Computed values

Within DFT-LDA, Pt3Au (space group Pm-3m) is found to have a density of states within about 0.2 eV of the Fermi energy of 1.055 states/eV per atom and an average Fermi velocity of 4.029 10⁵ m/s.
Within DFT (PBEsol), W2Ti (space group #69) is found to have a density of states within about 0.2 eV of the Fermi energy of 0.978 states/eV per atom and an average Fermi velocity of 4.627 10⁵ m/s.
WC-type NbN (space group #187) was studied in WC, where its density of states within about 0.2 eV of the Fermi energy equals 0.118 states/eV per atom.
Within DFT (PBEsol), GaRe3 (space group #63) is found to have a density of states within about 0.2 eV of the Fermi energy of 0.550 states/eV per atom.
Hf3Ti2N5 (space group C2/m) was studied in RPBE, where its density of states within about 0.2 eV of the Fermi energy equals 0.396 states/eV per atom.
NiAs-type MoN (space group P63/mmc) (+6.75% shear strain between [11-20] and [0001]) was studied in WC, where its density of states within about 0.2 eV of the Fermi energy equals 0.482 states/eV per atom and its average Fermi velocity equals 6.580 10⁵ m/s.
In2CTe (space group #160) (-1% biaxial strain in the (0001) plane) was studied in DFT (PBEsol), where its density of states within about 0.2 eV of the Fermi energy equals 0.022 states/eV per atom, its strain energy equals 2.284 meV per atom and its average in-plane stress (σxx + σyy)/2 (tensile > 0) equals -1.454 GPa.
SnAg6Sb (space group #25) was studied in DFT-LDA, where its density of states within about 0.2 eV of the Fermi energy equals 0.258 states/eV per atom.